Calculated properties

magnesium zinc telluride (MgZnTe2) (space group R3m, rhombohedral), Ag_Zn center (site 1 of 2), 1 in 8 by PET-OMat-S (machine-learned potential) => energy of substitution 0.89 eV
scheelite-type O4PbW (space group I41/a, tetragonal), Cl_O center, 1 in 16 by PBEsol => energy of substitution 3.04 eV
BiSbSe3 (space group R3m, rhombohedral), Sn_Sb center, 1 in 7 by PET-OMat-S+D3(BJ) (machine-learned potential) => energy of substitution -0.35 eV
indium gallium magnesium oxide (InGaMgO4) (space group R3m, rhombohedral), Pb_In center, 1 in 4 by r2SCAN => energy of substitution 2.74 eV
gallium aluminum nitride (GaAl3N4) (space group Pm, monoclinic), Zn_Al center (site 2 of 6), 1 in 12 by PBEsol => energy of substitution 4.47 eV
In2GaTe3 (space group P-3m1), Si substituting for Ga, 1 in 4 by PET-OMat-S (machine-learned potential) => energy of substitution 0.88 eV
Se7Ta2TeW2 (space group P1, triclinic), I_Se center (site 6 of 7), 1 in 14 by LAK (remark: doubtful: it includes the strain energy of another functional's geometry) => energy of substitution 0.42 eV
L10 ZnPd (space group P4/mmm), In substituting for Pd, 1 in 16 by PET-OMAD-S (machine-learned potential) => energy of substitution 1.63 eV
SnSi4C5 (space group P3m1), B substituting for Si (site 3 of 4), 1 in 12 by r2SCAN (remark: doubtful: it includes the strain energy of another functional's geometry) => energy of substitution 2.73 eV
ScNi2 (space group Fd-3m), Ti substituting for Sc, 1 in 8 by r2SCAN => energy of substitution 0.57 eV
SnSi4C2Ge3 (space group Cm), Bi substituting for Ge (site 3 of 3), 1 in 9 by MACE-MPA-0 (machine-learned potential) (remark: doubtful: it relaxed to a cell whose proportions differ from the given one's by over 8%) => energy of substitution 0.75 eV
GeN4Si2 (space group R3m, rhombohedral), Al_Ge center (4-fold site), 1 in 4 by PET-OMAD-S (machine-learned potential) => energy of substitution -0.92 eV
palladium calcium selenide (Pd5CaSe) (space group P4/mmm, tetragonal), Zn_Ca center, 1 in 4 by PBEsol => energy of substitution 0.80 eV
chalcopyrite AgInSe2 (space group I-42d, tetragonal), Sn_In center, 1 in 8 by PET-OMat-S+D3(BJ) (machine-learned potential) => energy of substitution 0.75 eV
tin germanide (SnGe4) (space group Cm, monoclinic), Sb_Sn center (site 1 of 2), 1 in 6 by PET-OMAD-S (machine-learned potential) => energy of substitution 0.36 eV
barium zirconium titanium oxide (Ba2ZrTiO6) (space group Fm-3m, cubic), Sb_Zr center, 1 in 4 by PBE (remark: doubtful) => energy of substitution 6.97 eV
Se (space group P3121, trigonal), Sb_Se center, under -1% of biaxial strain in the (0001) plane, 1 in 27 by PBEsol (remark: doubtful) => energy of substitution -0.36 eV
C15 ScAl2 (space group Fd-3m), Mg substituting for Sc, 1 in 8 by r2SCAN => energy of substitution 1.43 eV
magnesium lead tin oxide (MgPbSn2O6) (space group R3, rhombohedral), Cl_O center (3-fold site), 1 in 18 by PBE => energy of substitution 2.78 eV
lutetium osmium boride (LuOs3B2) (space group P6/mmm, hexagonal), Pt_Os center, 1 in 18 by r2SCAN => energy of substitution -0.78 eV
PbSe2SnTe (space group R3m, rhombohedral), Sb_Te center, 1 in 7 by PET-OMAD-S (machine-learned potential) (remark: doubtful: it includes the strain energy of another functional's geometry) => energy of substitution 0.82 eV
CSi (space group P3m1, trigonal), B_C center (site 2 of 5), 1 in 20 by LDA (remark: doubtful: it includes the strain energy of another functional's geometry) => energy of substitution 2.15 eV
delafossite AgInO2, Cl_O center, 1 in 14 by PBE+D3(BJ) (remark: doubtful: it includes the strain energy of another functional's geometry) => energy of substitution 1.55 eV
indium gallium aluminum arsenide (InGa2Al3As6) (space group Pm, monoclinic), Zn_Ga center (site 1 of 2), 1 in 4 by PET-OMat-S (machine-learned potential) => energy of substitution 0.49 eV
cesium mercury sulfide (Cs2HgS2) (space group P21/c, monoclinic), Ag_Hg center, 1 in 6 by LDA (remark: doubtful: it includes the strain energy of another functional's geometry) => energy of substitution 1.15 eV
NiCu2Li intermetallic (space group P4/mmm, tetragonal), Mg_Li center, 1 in 8 by r2SCAN+rVV10 => energy of substitution -0.28 eV
BInP2 (space group R3m, rhombohedral), Te_P center (4-fold site), 1 in 14 by r2SCAN => energy of substitution 2.09 eV
strontium copper arsenide (SrCu4As2) (space group R-3m, rhombohedral), Se_As center, 1 in 8 by r2SCAN => energy of substitution -0.06 eV
Hf2S2SeTe (space group P3m1, trigonal), Zr_Hf center (6-fold site), 1 in 8 by MACE-MPA-0 (machine-learned potential) (remark: doubtful: it includes the strain energy of another functional's geometry) => energy of substitution 0.07 eV
TiTaAl4 intermetallic (space group Amm2, orthorhombic), W_Ta center, 1 in 6 by r2SCAN (remark: doubtful: it includes the strain energy of another functional's geometry) => energy of substitution 0.90 eV
RuAl2 (space group Fddd), Zn substituting for Al, 1 in 16 by PBEsol => energy of substitution 1.13 eV
Hf2PtNiGe2 (space group P-4m2), Cu substituting for Ni, 1 in 4 by SevenNet-0 (machine-learned potential) => energy of substitution 0.95 eV